Simulation summary

gaseous Rh(N2), name: (dinitrogen)rhodium / G0W0@ωB97X-D3(BJ)//ωB97X-D3(BJ) (remark: not checked against measurements) / negative of the energy of occupied level 7 relative to vacuum, counted from the highest, degenerate levels grouped: 15.5 eV / negative of the energy of occupied level 8 relative to vacuum, counted from the highest, degenerate levels grouped: 16.1 eV / negative of the energy of occupied level 9 relative to vacuum, counted from the highest, degenerate levels grouped: 19.4 eV / negative of the energy of occupied level 10 relative to vacuum, counted from the highest, degenerate levels grouped: 34.1 eV
CoSi2 [Fm-3m], cleavage through a sheet of Ir on Co sites in the (111) plane, fluorite-type structure, 2.05 Ir per nm² or 1 per 4 primitive cells of the plane, neutral cell, cut between atomic planes 1.53 Å apart, with Si outermost on both sides / r²SCAN / cleavage stress σ at an opening of 0.25 Å (unrelaxed): 26.4 GPa / cleavage stress σ at an opening of 0.41 Å (unrelaxed): 29.3 GPa / cleavage stress σ at an opening of 0.45 Å (unrelaxed): 29.2 GPa / cleavage stress σ at an opening of 0.65 Å (unrelaxed): 26.5 GPa / cleavage stress σ at an opening of 0.9 Å (unrelaxed): 20.7 GPa / cleavage stress σ at an opening of 1.4 Å (unrelaxed): 8.45 GPa
monoclinic zirconium oxide, lanthanum at the zirconium position next to a vacant oxygen site, charge +2, spin 1/2, on the O site with 3 Zr at a mean 2.09 Å, about C1 symmetry, nucleus: O with 2 Zr at 1.98 to 2.19 Å and 1 La at 2.40 Å, 2.43 Å from the atom with the most spin / PBEsol on HSE06 geometries / isotropic hyperfine interaction with the oxygen-17 nucleus: -21.6 MHz / ¹⁷O anisotropic HFCC A_aniso (A∥ = A_iso + 2A_aniso): -34.1 MHz / ¹⁷O quadrupolar coupling constant C_Q: -3.52 MHz / integrated spin magnetization in the atom's Voronoi volume: 0.225 electrons
bare Cu(111) surface, surface Cu atom (bonded to 9 Cu, and to Si of the adsorbate; 0.1 Å above the adsorbate-free surface's top heavy atom) beside the adsorbed product of the step SiH2* → SiH* + H* (earlier: SiH4 dissociates at its bond to H, then the fragment gives H to the face), surface coverage 1.14 nm⁻² / PBEsol ΔSCF on r²SCAN+rVV10 geometries (remark: its lab check passed, but had no case like this; the product may have lower forms) / Cu 2p3/2 core-level binding energy relative to E_F (calibrated against one experimental peak): 932.71 eV / Cu 2p3/2 BE shift from the substrate signal: -0.10 eV
α-cristobalite SiO2(101) with 4.9 single silanols per nm², reaction O-TaCl4* + H2 → O-TaHCl3* + HCl (co-reactant's ligand exchange; following O-H* + TaCl5 → O-TaCl4* + HCl; the grafted Ta is bonded to one O and one OH of the surface), 1.63 nm² cell / r²SCAN+rVV10 / E_HOMO − E_vac of the slab before the reaction step: -7.97 eV / energy of the slab's lowest unoccupied state relative to the vacuum level before reaction: -4.62 eV / μ_z(TS) − μ_z(initial surface) per cell with z pointing out of the surface: 0.39 e Å
an O vacancy near the interface of amorphous La2O3 on amorphous HfO2, 2.3 Å into the amorphous HfO2 from interface 1, at a site bonded to 3 Hf, Fermi level at the VBM of amorphous La2O3, against O2 molecules / HISS (remark: one site in one model; not checked against measurements) / defect formation energy E_f for q = +1: 1.95 eV / defect formation energy E_f for q = 0: 6.07 eV
Al(iPr-amd)(C2H5)2* → Al(C2H5)2* + iPr-amd* over Al-terminated NiAl(100), iPr-amd: N,N'-diisopropylacetamidinate / harmonic transition-state theory on rev-vdW-DF2 (remark: this method missed its lab check on barriers; a bond is so stretched that an adsorbate may be little more than its pieces) / log10 of the forward rate constant in s⁻¹ at 200 °C: 8.4 / log10 of the forward rate constant in s⁻¹ at 300 °C: 9.3 / log10 of the forward rate constant in s⁻¹ at 400 °C: 9.9
amorphous multicomponent oxide with In, Ga and Zn cations in a mole ratio of 3:1:2, O atom (bonded to 2 In and 1 Ga; 2.79 Å from the defect) at interstitial H (charge -1; as a hydroxyl; nearest metals Ga at 2.3 Å, In at 2.6 Å, In at 2.8 Å, In at 2.8 Å and Ga at 3.0 Å) / HSE06 on r²SCAN geometries (remark: such values missed their lab check; a learned potential made the glass; it may ionize in a larger cell; metals trap two of the electrons, and in HSE06 such forms are almost never as stable as charge +1) / ¹⁷O C_Q: 4.55 MHz